orthorhombic VNi2Si3 in Ibam, orthorhombic / SevenNet-l3i5 (machine-learned potential) / max. Γ phonon freq. (computed cell) 451.6 cm⁻¹ / ΔE relative to the P-4m2 configuration 53.05 meV/atom
trigonal Cd3Hg2ZnTe6 in P3m1, trigonal, ε_biax = +2.4% in the (0001) plane, all other strains zero / r²SCAN / calculated bandgap 0.27 eV
monoclinic SnAg2SbBi2 in Cm, monoclinic / WC / calculated bandgap 0.00 eV
tetragonal Mg3Rh4Ga in P4/mmm, tetragonal / HSE / formation enthalpy -0.74 eV atom⁻¹
orthorhombic Mo2Ag3Co3 in Amm2, orthorhombic / PET-OMat-S (machine-learned potential) (remark: without LO-TO splitting) / ω_max(Γ) 251 cm⁻¹
rhombohedral LaAsO3 in R3m, rhombohedral / mTASK (remark: doubtful) / electron effective mass 3.29 m₀
tetragonal CoPt4 in I4/mmm, tetragonal, biaxial ε∥ = +1.6%, (001) plane / EAM (force field) / average volume per atom 14.3 Å3/atom
hexagonal Ta3GaC2 in P63/mmc, hexagonal / PET-OMAD-S (machine-learned potential) / average volume per atom 13.0 Å3/atom